Calculated properties

As measured, P4N4Cl8 (Pnma) has a density of 1.98 g/cm³ (298 K). P4N4Cl8 in P-4 was studied in r2SCAN+D4, where its density equals 1.87 g/cm³ and its energy above competing phases equals 20 meV/atom. La$_{3}$YN$_{4}$ in P4/mmm, tetragonal was studied in HSE, where its computed least direct gap equals 0.67 eV. Within PBEsol with Hubbard-I f levels, EuReB$_{4}$ in Cmmm, orthorhombic is found to have a computed gap in the Hubbard-I limit, where it is zero or a 4f level sets it of 0.0 eV. Eu$_{2}$TeCl$_{2}$ in P-3m1, trigonal was studied in GGA-PBE, where its density equals 5.33 g/cm³, its energy above competing phases equals 18 meV/atom and its cohesive energy equals 3.94 eV/atom. FeTe in P4$_{2}$/mmc, tetragonal was studied in PBE, unrelaxed, where its mean altermagnetic splitting in PBE equals 0.146 eV, its largest altermagnetic splitting in PBE equals 0.70 eV, its spin polarisation of a current along its best direction in PBE equals 37 % and its largest site moment in PBE equals 2.88 μB. Within HSE, Bi$_{2}$HfO$_{4}$F$_{2}$ in I4/mmm, tetragonal is found to have a computed least direct gap of 4.56 eV. HgIn2SeS3 in R-3m was studied in r2SCAN+rVV10, where its volume equals 23.9 Å³ per atom. TiNbC in P3m1 was studied in r²SCAN, where its net magnetic moment equals 0.23 μB per atom.